Task: estimate the optB88-vdW//rev-vdW-DF2 result for the elementary step *Al(acac) → *Al + *acac over Ni(111) (acac: acetylacetonate) (remark: the same calculation in rev-vdW-DF2 missed its lab check).
Answer: activation energy from the adsorbed reactant 1.86 eV

Task: estimate the HSE06 hybrid DFT result for a N interstitial defect in β-gallium oxide (charge +2, spin 1/2, about C1 symmetry, nucleus: Ga with 6 O at 1.90 to 2.05 Å, 2.77 Å from the atom with the most spin) (remark: the isotropic part lacks core polarization).
Answer: isotropic hf interaction constant a of ⁶⁹Ga 126 MHz and anisotropic part (A∥ − a_iso)/2 of the ⁶⁹Ga hyperfine interaction 7.44 MHz

Task: estimate the one-shot HSE06 on r2SCAN+rVV10 orbitals and geometries result for a freestanding ZnO thin film with (100) surfaces and 12 cation layers derived from the Fm-3m rocksalt structure (before adsorption) (remark: not checked against measurements).
Answer: surface energy γ (mean of both faces) 0.65 J/m2, E_rel (ref. bulk WZ, P63mc) 318.3 meV per cation and energy of the crystal that it was cut from relative to the bulk wurtzite (P63mc) phase 256.7 meV per cation

Q: What does PBEsol at r2SCAN's lattice give for Al-site C neighboring Al-site Ca in α-alumina (R-3c) (charge 0, C1 symmetry, local vibrational mode: the 3rd highest of 3, mostly of atoms other than the defect's C) (remark: its lab check passed, but had no case like this)?
A: The harmonic vibrational frequency is 1057 cm-1.

Task: estimate the PBEsol + Boltzmann transport with a constant mean free path result for Ge2 In1 La2 (P4/mbm) (DFT-r2SCAN optimised crystal structure) (remark: not checked against measurements).
Answer: transverse orbital magnetoresistance Δρ/ρ at Bλ = 100 T nm (averaged over three axes) 1.3 %, transverse orbital magnetoresistance Δρ/ρ at Bλ = 1000 T nm (averaged over three axes) 35 %, orbital Δρ_∥/ρ_0 averaged over three axes at Bℓ = 100 T·nm 0.60 % and orbital Δρ_∥/ρ_0 averaged over three axes at Bℓ = 1000 T·nm 14 %

Q: What does r2SCAN+rVV10 give for H2 adsorbed on a full inhibitor layer of methoxytrimethylsilane (bound by SiMe3(OMe) → SiC4H11O* + ½ H2; 2.6 per nm²) on pristine Mo(110) (slab cell with a surface area of 1.54 nm²) (remark: the adsorbed molecule has a nearly broken bond)?
A: The difference in cell dipole moment, after minus before adsorption (positive if its positive end points outward) is 0.01 e Å, the work function change upon adsorption is -0.01 eV, the ΔE_ZPE of adsorption is 0.07 eV and the molar entropy of adsorption (harmonic) at 250 °C and 1 bar is -108 J/(mol K).

Q: What does harmonic transition-state theory on RPBE//rev-vdW-DF2 give for the surface reaction Co(TMEDA)Cl2(ads) + AlI2(ads) → Co(TMEDA)Cl(ads) + AlClI2(ads) on CoAl(110) with Al/Co termination (tmeda: tetramethylethylenediamine) (remark: may include the slab's own magnetism; a bond is so stretched that an adsorbate may be little more than its pieces; the barrier may be far too high, as the path may not begin at the reactant's lowest pose; further bonds break past the saddle)?
A: The log10 of the forward rate constant in s⁻¹ at 200 °C, per site at unit coverages is -1.0, the log10 of the forward rate constant in s⁻¹ at 300 °C, per site at unit coverages is 1.3 and the log10 of the forward rate constant in s⁻¹ at 400 °C, per site at unit coverages is 2.9.

Q: What does PBE0-D3(BJ)//ωB97X-D3(BJ) give for the gas-phase dissociation C2HF3 → CHF=CF + F (parent molecule: trifluoroethylene) (remark: not checked against measurements)?
A: The BDE at 0 K is 5.40 eV.

Task: estimate the HSE06 on r2SCAN geometries result for a Zn atom (neighbours O at 1.91, 2.10, 2.13, 2.16 and 2.18 Å; nearest metal Ga at 2.81 Å; 2.59 Å from the defect) at interstitial H (charge 0; as H on metal; nearest metals Zn at 2.0 Å, Ga at 2.3 Å, Ga at 2.5 Å, Zn at 2.6 Å and Zn at 2.7 Å) in InGaZnO4 with an amorphous structure (remark: a learned potential made the glass; the structure isn't a minimum in HSE06; the isotropic part lacks core polarization; this form is never the stable one in HSE06).
Answer: isotropic value of the ⁶⁷Zn hyperfine A tensor -9.2 MHz, principal ⁶⁷Zn hyperfine coupling constant of smallest magnitude -8.6 MHz, intermediate-magnitude principal value of the ⁶⁷Zn hyperfine tensor -9.2 MHz and principal ⁶⁷Zn HFCC (largest in magnitude) -9.9 MHz

Task: estimate the transition-state theory on rev-vdW-DF2//r2SCAN+rVV10 result for the reaction Si2H6(g) → Si2H5* + H* (dissociative adsorption) at the two atoms of one dimer (bare Si and bare Si) on clean Si0.25Ge0.75(001)-(2×1) surface of a layer commensurate with the silicon lattice (−3.0% in-plane strain) (lateral cell area of 2.36 nm²) (remark: r2SCAN+rVV10 missed its lab check on barriers; one random arrangement of the alloy).
Answer: log rate (base 10, s⁻¹ per free site) with the gas at 1 Torr as the initial state, at 300 °C 2.7, log rate (base 10, s⁻¹ per free site) with the gas at 1 Torr as the initial state, at 400 °C 2.5, log rate (base 10, s⁻¹ per free site) with the gas at 1 Torr as the initial state, at 500 °C 2.4, common logarithm of the rate constant in s⁻¹ for the adsorbed reactant to cross the barrier at 300 °C 9.0, common logarithm of the rate constant in s⁻¹ for the adsorbed reactant to cross the barrier at 400 °C 9.5 and common logarithm of the rate constant in s⁻¹ for the adsorbed reactant to cross the barrier at 500 °C 9.8

Task: estimate the r2SCAN on r2SCAN+rVV10 geometries result for a substrate-free ZrO2 film with a thickness of 5 cation layers, cut parallel to the (111) plane of the polar Pca21 crystal (polarization along c, HCl adsorbed on both sides, 3 per side per 46 Å² surface cell) (remark: not checked against measurements; it may have no barrier to the lower form; sensitive to the arrangement of H; only metastable).
Answer: vacuum level step across the film (positive-polarization side minus negative-polarization side) -2.01 eV

Q: What does r2SCAN+rVV10 give for As-site Sb in alpha-arsenic telluride (C2/m) (4i site, CN = 3 (Te), mean d = 2.67 Å)?
A: The d_min(Sb–Te), q = 0 is 2.81 Å and the Sb displacement from the ideal lattice site, charge state 0 is 0.20 Å.

Task: estimate the r2SCAN-D4//ωB97X-D3(BJ) result for the dipolar dissociation (DD) channel e⁻ + SbH2(SH) → H⁻ + [SbH(SH)]⁺ + e⁻ (gas phase) (remark: not checked against measurements).
Answer: 0 K thermochemical limit for the reaction 9.75 eV

Task: estimate the r2SCAN+rVV10 result for the band of the Ge-Si stretch of SiH2 bonded to C and Ge (one mode per cell) at the reacting site after the step SiH3CH3(g) → SiH2CH3* + H* (at neighbouring atoms of two dimers in one row (bare Ge and bare Ge)) on clean, 2×1-reconstructed (001) face of silicon (A_cell = 2.4 nm²) (remark: the product may have lower forms).
Answer: avg. bond length (stretching bonds) 2.374 Å and Cartesian interatomic force constant along the bond 8.4 eV/Å²

Q: What does r2SCAN meta-GGA give for Al substituting for Ti in a TiN(001)/monoclinic HfO2(010)/TiN(001) stack carrying 7.5 extra O atoms per nm² (electrode plane in contact with the oxide, interface 1, first shell of 5 N + 1 O, defect coverage 9.4×10¹³ cm⁻²) (remark: one site in one model; only its sign was checked against measurements)?
A: The shift of the metal/oxide barrier for electrons (positive toward higher effective work function) is 0.01 eV.

Q: What does a mean-field microkinetic model on r2SCAN+rVV10//rev-vdW-DF2 (worse than guessing on published processes) give for thermal ALD of iridium on Ir(111) with IrCl3 as the precursor, followed by O2 and then CH3OH (doses: 10 Pa for 2 s then 100 Pa for 10 s then 100 Pa for 10 s, with 5 s purges) (remark: this model missed its lab check; no growth of Ir, with solid IrO2 favoured; that may be false, as this functional puts deposition too far uphill; not yet steady)?
A: The net Ir loading per cycle at T = 200 °C is 0.0052 atoms/nm².

Task: estimate the r2SCAN on HSE06 geometries result for Si-site Sn in low quartz (silica) (defect charge -1, electron spin 1/2, point symmetry ~C1) (remark: a lower, rearranged state exists).
Answer: sum of O atomic spin populations 0.55 electrons, sum of Si atomic spin populations 0.01 electrons and sum of Sn atomic spin populations 0.44 electrons

Q: What does HSE06 hybrid DFT give for In-site Zr in ordered In0.75Al0.25As (P-43m) (ordered compound, μ_i set to the pure elements) (remark: a hybrid suits this metal reservoir poorly; not checked against measurements)?
A: The formation energy with the Fermi level at midgap is -0.36 eV, the equilibrium charge state for a mid-gap Fermi level is 1 e and the E_form at the VBM (q = +1) is -0.88 eV.

Q: What does DFT-LDA give for tetragonal (P42/nmc) HfO2 doped with 6.25 at.% Ce (cation basis) (0% biaxial strain relative to the polar phase's (111) plane, lowest-energy orientation for this phase, one Hf30Ce2O64 SQS cell) (remark: not checked against measurements)?
A: The average high-frequency dielectric constant ε_∞ is 5.40.

Q: What does r2SCAN + defect scattering theory give for a substitutional Nb impurity in W (tungsten) (Im-3m) (remark: spin-orbit coupling would change it)?
A: The dilute-limit defect resistivity per at.% is 0.347 μΩ cm per at.%.

Task: estimate the r2SCAN on HSE06 geometries result for a Si-on-C antisite neighboring a C-site vacancy in 4H-silicon carbide (4H polytype, charge +1, spin 1/2, on the quasi-cubic site of C and the quasi-cubic site of C, about C1 symmetry, nucleus: Si with 2 C at 1.89 Å and 2 Si at 2.20 to 2.56 Å, 3.2 Å from the atom with the most spin).
Answer: N↑ − N↓ in the atom's Voronoi cell 0.108 electrons

Task: estimate the ωB97M-V/SMD//B3LYP-D4 result for aqueous Si-Ge scission with HF2⁻ as the etching species (Si(GeH3)3-GeH3 cluster for SiGe) (3 extra explicit H2O, [etchant] = 1 M, associative pathway) (remark: this method missed its lab check).
Answer: ΔG of the reactant complex vs. separated reactants (25 °C) 29.3 kJ mol⁻¹, ΔG‡(TS1) relative to separated reactants (Si–F formation + 2 H transfers, 25 °C) 72.3 kJ mol⁻¹, G(first intermediate, adduct) − G(separated reactants) at 25 °C 67.6 kJ mol⁻¹, ΔG of TS2 vs. separated reactants (Si–Ge cleavage, 25 °C) 98.6 kJ mol⁻¹, ΔG(separated reactants → Int2) at 25 °C, with the bond cleaved and a new substituent on the central atom 90.1 kJ mol⁻¹ and ΔG of the product complex vs. separated reactants (25 °C) -28.6 kJ mol⁻¹

Task: estimate the PBEsol ΔSCF on r2SCAN+rVV10 geometries result for a Cl atom (in ClSi; bonded to Si) of reacted Si2Cl6 (split into Cl3Si2 (on Co) and 3 × Cl (on Co)) on bare Co(0001) surface (coverage 1.19 × 10¹⁴ cm⁻²) (remark: its lab check passed, but had no case like this; other products may be lower).
Answer: Cl 2p3/2 BE (vs. E_F, one-point calibration to experiment) 199.17 eV

Q: What does r2SCAN meta-GGA give for Co segregated at the Σ5 (210)[001] symmetric tilt grain boundary in bcc Nb (solute replacing Nb at the GB plane, 0.98 nm² of boundary per solute atom) (remark: this method missed its lab check; the two sides sheared, so it depends on the coverage)?
A: The segregation energy relative to a substitutional site in bulk Nb (negative = favorable segregation) is -0.40 eV.

Task: estimate the ωB97X-D3(BJ) result for gaseous BOI (name: iodooxoboron).
Answer: vibrational wavenumber in the harmonic approximation (mode 1 out of 4, lowest first) 356 cm-1, vibrational wavenumber in the harmonic approximation (mode 2 out of 4, lowest first) 358 cm-1, vibrational wavenumber in the harmonic approximation (mode 3 out of 4, lowest first) 475 cm-1 and vibrational wavenumber in the harmonic approximation (mode 4 out of 4, lowest first) 2014 cm-1

Task: estimate the scalar-relativistic Hartree-Fock result for a pair of neutral B and Pb atoms in vacuum (lowest state found, head-on (180° c.m. scattering), c.m. energies) (remark: not checked against measurements).
Answer: distance of closest approach at 300 eV 0.655 Å, distance of closest approach at 1000 eV 0.4389 Å and distance of closest approach at 3000 eV 0.2861 Å

Task: estimate the r2SCAN+rVV10//rev-vdW-DF2 result for Cu(iPr-amd) adsorbed on Al-terminated θ-CuAl2(001) (iPr-amd: N,N'-diisopropylacetamidinate) (remark: the same calculation in rev-vdW-DF2 missed its lab check on binding energies).
Answer: ΔG of adsorption at 200 °C and a pressure of 10 Pa, harmonic adsorbate model -3.06 eV, ΔG of adsorption at 300 °C and a pressure of 10 Pa, harmonic adsorbate model -2.74 eV and ΔG of adsorption at 400 °C and a pressure of 10 Pa, harmonic adsorbate model -2.42 eV

Q: What does r2SCAN+rVV10 with PBEsol's Born charges and ε∞ give for rutile TiO2 ((101) film at +3% biaxial strain, space group P1, the ideal rutile cell's axes, single domain at 0 K and fixed strain) (remark: this method missed its lab check; undoped rutile TiO2 comes out much too soft)?
A: The static relative permittivity ε_r (lowest principal value) is 108, the median eigenvalue of the static permittivity tensor ε_s is 141 and the maximum principal static relative permittivity is 335.

Q: What does HSE06 hybrid DFT give for substitutional Ge on the B site (Ge_B) in freestanding monolayer h-BN?
A: The thermodynamically stable charge state with the Fermi level at mid-gap is 0.00 e, the upper limit of the stable charge-state range is 1 e and the most negative stable charge state is -1 e.

Task: estimate the binary-encounter-Bethe (BEB) theory on Hartree-Fock orbitals with an ωB97M-V threshold result for gaseous SbH2Br (name: bromodihydridoantimony) (remark: not checked against measurements).
Answer: electron collisional ionisation rate coefficient in a Maxwellian plasma with kT_e = 2 eV 3.7e-16 m³/s, electron collisional ionisation rate coefficient in a Maxwellian plasma with kT_e = 3 eV 2.9e-15 m³/s, electron collisional ionisation rate coefficient in a Maxwellian plasma with kT_e = 5 eV 1.8e-14 m³/s and electron collisional ionisation rate coefficient in a Maxwellian plasma with kT_e = 10 eV 8.1e-14 m³/s

Task: estimate the HSE06 hybrid DFT result for Y,Ti-codoped m-Hf0.5Zr0.5O2 (P21/c), 6.25% Y and 3.12% Ti per cation site, compensating V_O on 1.56% of O sites (cell and ions relaxed to zero stress, single Zr15Hf14Y2TiO63 SQS cell) (remark: not checked against measurements).
Answer: pseudocubic lattice parameter, shortest axis 5.164 Å, second-longest pseudocubic lattice parameter 5.192 Å and maximum pseudocubic lattice parameter 5.315 Å

Task: estimate the rev-vdW-DF2 result for splitting of CH2C(O)CHCO* into co-products CH2C(CH)O* and CO* on the (111) face of rhodium.
Answer: length of the breaking C-C bond at the TS 1.83 Å, modulus of the imaginary harmonic frequency of the transition structure on a rigid slab 445 cm-1, net Bader charge of the adsorbate at the transition state -0.62 e and change in forward activation energy on including zero-point energy -0.07 eV